ordered In$_{0.8}$Ga$_{0.2}$P$_{0.2}$As$_{0.8}$ (Imm2) (-1.6% uniaxial deformation along [010]) was studied in BEEF-vdW, where its E$_{strain}$ equals 1.690 meV per atom and its applied uniaxial stress (σ > 0 for tension) equals -1.189 GPa.
Within r2SCAN+D3(BJ)-ATM, Ba$_{2}$GaNbO$_{6}$ (Fm$\bar{3}$m) ((111)-plane biaxial strain: +3%) is found to have an E$_{strain}$ of 25.61 meV per atom and an average of the two in-plane principal stresses (tension taken as positive) of 10.02 GPa.
SrLa2SnO6 (R-3) (-1.5% uniaxial strain along [11-20]) was studied in PET-OMat-S (machine-learned potential), where its E$_{strain}$ equals 1.560 meV per atom and its applied uniaxial stress (σ > 0 for tension) equals -2.046 GPa.
Within PBEsol, SiTe2 (I-42d) (+1.6% uniaxial strain along [001]) is found to have an E$_{strain}$ of 0.163 meV per atom and an applied uniaxial stress (σ > 0 for tension) of 0.091 GPa.
molybdenum dinitride (P6$_{3}$/mmc) (+1.6% uniaxial deformation along [1$\bar{1}$00]) was studied in LDA, where its E$_{strain}$ equals 3.514 meV per atom and its applied uniaxial stress (σ > 0 for tension) equals 7.539 GPa.
Within r2SCAN+D3(BJ), CaC$_{2}$N$_{2}$Se$_{2}$ (C2/c) (+3.6% axial strain along [010] at fixed cross-section) is found to have an E$_{strain}$ of 4.569 meV per atom and an applied uniaxial stress (σ > 0 for tension) of 2.108 GPa.
ordered Mg$_{0.4}$Hg$_{0.2}$Zn$_{0.4}$Te (R3m) (+4.5% [0001]/[11$\bar{2}$0] shear strain) was studied in PBEsol, where its E$_{strain}$ equals 2.426 meV per atom and its shear stress τ equals 0.552 GPa.
Within PET-OMat-S+D3(BJ) (machine-learned potential), ordered In$_{0.6}$Ga$_{0.4}$P$_{0.6}$Sb$_{0.4}$ (R3m) (+2% uniaxial deformation along [1$\bar{1}$00]) is found to have an E$_{strain}$ of 1.883 meV per atom and an applied uniaxial stress (σ > 0 for tension) of 1.132 GPa.
MgLi2SiTe4 (I-42m) (+1% uniaxial strain along [100]) was studied in r2SCAN+SOC, where its E$_{strain}$ equals 0.219 meV per atom and its applied uniaxial stress (σ > 0 for tension) equals 0.234 GPa.
NaAgF2 (P21/m) (-1% uniaxial strain along [100]) was studied in r2SCAN+D3(BJ), where its E$_{strain}$ equals 0.314 meV per atom and its applied uniaxial stress (σ > 0 for tension) equals -0.776 GPa.
Within GFN1-xTB (tight binding), anatase (titanium dioxide) (+1.5% uniaxial deformation along [100]) is found to have an E$_{strain}$ of 0.602 meV per atom and an applied uniaxial stress (σ > 0 for tension) of 1.310 GPa.
Within HSE06, Cu$_{2}$CdPbS$_{2}$Se$_{2}$ (C2) (+3.6% [010]/[100] shear strain) is found to have an E$_{strain}$ of 3.098 meV per atom and a shear stress τ of 1.152 GPa.